Calculated properties

According to DFT-r2SCAN, a neutral vacancy on the vanadium sublattice (v_V) in BaV2F6 (P-31m) (27-atom supercell, referenced to the pure elements) (remark: not the ground state) has a formation energy of 0.9 eV. At the DFT (LDA) level, a neutral Sb vacancy (site 1 of 4) in GaAl3Sb4 (P3m1) (32-atom cell, from the pure elements) (remark: doubtful: it includes the strain energy of another functional's geometry) shows a formation energy of 3.5 eV. At the DFT-HSE06 level, a neutral vacancy on the Mg sublattice (V_Mg) (next to 1 Ga, 10 Mg and 1 Zn) in Mg6ZnGa (C2/m) (32-atom supercell, referenced to the pure elements) (remark: doubtful: it includes the strain energy of another functional's geometry) shows a formation energy of 0.5 eV. According to DFT-PBEsol, a neutral Sb vacancy (10-fold site) in RbK3Au2Sb2 (Pm) (32-atom cell, from the pure elements) (remark: doubtful) has a formation energy of 2.5 eV. According to mBEEF, a neutral As-on-Si antisite (As_Si) (site 2 of 3) in a sheet of silicon arsenide (36-atom supercell, As-rich conditions) (remark: doubtful: it includes the strain energy of another functional's geometry) has a formation energy of 1.0 eV. According to OFR2, a neutral Zn-on-Cd antisite (Zn_Cd) (next to 1 S and 3 Se) in CdZn3S3Se (P3m1) (48-atom supercell, referenced to the pure elements) (remark: doubtful: it includes the strain energy of another functional's geometry) has a formation energy of -0.4 eV. At the DFT-HSE06 level, a neutral Cu vacancy in Cu3PS4 (P-43m) (32-atom cell, from the pure elements) (remark: doubtful: it includes the strain energy of another functional's geometry) shows a formation energy of 0.9 eV. At the DFT-PBEsol level, a neutral Te interstitial in Zr3SnTe8 (P63mc) (24-atom cell, from the pure elements) shows a formation energy of 0.0 eV. According to MACE-MPA-0 (machine-learned potential), a neutral vacancy on the Ga sublattice (V_Ga) (site 3 of 3) in Y2IrPd3Ga4 (P-4m2) (30-atom supercell, referenced to the pure elements) has a formation energy of 1.3 eV. At the r²SCAN+SOC level, a neutral Sn vacancy (4-fold site) in La2Rh4CuSn3 (P-4m2) (30-atom cell, from the pure elements) (remark: doubtful: it includes the strain energy of another functional's geometry) shows a formation energy of 2.1 eV. According to DFT-PBEsol, a neutral Al-on-Co antisite (Al_Co) in Zr3Co2PdAl3 (P31m) (27-atom supercell, referenced to the pure elements) has a formation energy of 0.3 eV. At the DFT-r2SCAN level, a neutral vacancy on the Fe sublattice (V_Fe) in Hf3FeCo2 (P-3m1) (36-atom supercell, referenced to the pure elements) shows a formation energy of 1.4 eV.